DFT results

| crystal | symmetry | theory | result |
|---|---|---|---|
| TlUBr<sub>5</sub> | C2/c | r²SCAN+U | electron effective mass m<sub>e</sub>* along the a direction 32 m₀ |
| ScRh<sub>5</sub>Al<sub>4</sub> | P4/mmm | r2SCAN meta-GGA | Rh–Al nearest-neighbor distance 2.57 Å; Sc–Rh nearest-neighbor distance 2.74 Å |